Ca2Fe2Si2C (space group No. 12) by DFT (r2SCAN) → worst-axis resistivity scaling figure of merit ρ_0 × λ 52.0 ×10⁻¹⁶ Ω m²
KBiVCl6 (space group P-31c) by r2SCAN+U+rVV10 → main component V_zz of the EFG tensor at K -0.37 ×10²¹ V/m², asymmetry parameter of the electric field gradient at K 0.00, magnitude of e²qQ/h at the K site 0.537 MHz, maximum potassium nuclear quadrupole resonance (NQR) frequency 0.269 MHz, main component V_zz of the EFG tensor at Bi 6.29 ×10²¹ V/m², asymmetry parameter of the electric field gradient at Bi 0.00